1. reaction HCOOH* + O* → HCOO* + OH* on Mo(110) precovered with 10.7 O per nm², 1.12 nm² cell: harmonic transition-state theory on rev-vdW-DF2 (remark: this method missed its lab check on clean surfaces' barriers; the layer has a lower arrangement that the search missed) log10(k_rev/s⁻¹) at 300 °C, per site at unit coverages 6.7
2. elementary step SiBr4* + * → SiBr3* + Br* on tetragonal MoSi2(112) with Si termination: harmonic transition-state theory on RPBE//rev-vdW-DF2 log10(k_rev/s⁻¹) at 300 °C, per site at unit coverages -4.8, base-10 logarithm of the reactive sticking coefficient at 300 °C -10.4
3. the reaction H2* → 2 H* on Ru(10-15) precovered with 2.4 (Cp) per nm², 1.69 nm² cell: harmonic transition-state theory on r2SCAN+rVV10//rev-vdW-DF2 (remark: the same calculation in rev-vdW-DF2 missed its lab check on clean surfaces' barriers; the search may have missed a lower arrangement of the layer) log10(k_rev/s⁻¹) at 300 °C, per site at unit coverages 7.2, log₁₀ of the reaction probability per gas-surface collision at 300 °C, without blocking by the layer 0.0
4. reaction Rh(MeCp)(chd)* + O* → Rh(MeCp)* + cyclo[CH(O)CHCH2CH2CHCH]* on Rh(211), chd: 1,3-cyclohexadiene: harmonic transition-state theory on optB88-vdW//rev-vdW-DF2 (remark: the same calculation in rev-vdW-DF2 missed its lab check on barriers; the barrier may be too low, as DFT didn't follow the whole path; DFT didn't follow the whole path) log10(k_rev/s⁻¹) at 300 °C, per site at unit coverages -5.7